{"formula": "W3Te4", "case": "(10-11) film, ca. 14 Å thick", "xc": "HSE12s", "computed electronic band gap [eV]": 0.0}
{"formula": "Ir2V3Nb2Zr", "sg": "C2", "xc": "DFT-LDA", "computed electronic band gap [eV]": 0.0}
{"formula": "(1 0 1) GaNb4Sb2 surface", "sg": "I4/mcm", "case": "film thickness 6.7 Å", "xc": "GGA-PBEsol", "computed electronic band gap [eV]": 0.0}
{"formula": "AlGaBaSeS3", "sg": "Aem2", "xc": "HSE", "computed electronic band gap [eV]": 3.5}
{"formula": "Nb6TaMo", "sg": "Cmcm", "xc": "SG4", "computed electronic band gap [eV]": 0.0}
{"formula": "GaInSSe", "sg": "P3m1", "xc": "HISS", "computed electronic band gap [eV]": 1.9}
{"formula": "(10-10) Ni5Pt surface", "sg": "P-3m1", "case": "film thickness 4.4 Å", "xc": "HSE", "computed electronic band gap [eV]": 0.0}
{"formula": "(0 1 0) Sr3As2 surface", "sg": "Immm", "case": "film thickness 6.0 Å", "xc": "HSE", "computed electronic band gap [eV]": 1.0}
{"formula": "(10-10) InAu surface", "sg": "P6_3/mmc", "case": "film thickness 3.7 Å", "xc": "HISS+SOC", "computed electronic band gap [eV]": 0.0, "lab value": "bulk InAu (phase not stated): band gap = 0 eV (a metal, no gap)"}
{"formula": "PdCu3Ag5", "sg": "Imm2", "xc": "optB86b-vdW", "computed electronic band gap [eV]": 0.0}
{"formula": "(1 0 0) Bi2O2Se surface", "sg": "C2/c", "case": "film thickness 16.5 Å", "xc": "GGA-PBEsol", "computed electronic band gap [eV]": 1.2}
{"formula": "YS", "case": "(001) film, ca. 11 Å thick", "xc": "HSE", "computed electronic band gap [eV]": 0.0}
{"formula": "(1 0 1) Ti5Te4 surface", "sg": "I4/m", "case": "film thickness 10.3 Å", "xc": "r²SCAN", "computed electronic band gap [eV]": 0.0}
{"formula": "(0 1 0) Bi2Mn2Ca surface", "sg": "P2_1/m", "case": "film thickness 6.1 Å", "xc": "DFT-LDA", "remark": "not the ground state", "computed electronic band gap [eV]": 0.0}
{"formula": "Pd4Zr3As4", "sg": "I-42m", "xc": "AM05", "computed electronic band gap [eV]": 0.6}
{"formula": "(0 0 1) Ag2K2GeSe4 surface", "sg": "Fddd", "case": "film thickness 10.7 Å", "xc": "HSE", "computed electronic band gap [eV]": 2.5, "lab value": "bulk Ag2K2GeSe4 (orthorhombic): band gap = 2.0 eV"}